First-principles data

| crystal | symmetry | system | theory | formation energy per atom [eV atom⁻¹] |
|---|---|---|---|---|
| Fe<sub>2</sub>Co<sub>4</sub>AlGa | No. 123 | (1+1) SL | r2SCAN meta-GGA | -0.35 |